| crystal | symmetry | theory | energy separation ΔE to the next valence band [eV] |
|---|---|---|---|
| rubidium lithium yttrium chloride (Rb2LiYCl6) | No. 225 | r2SCAN+rVV10 | 0.00 |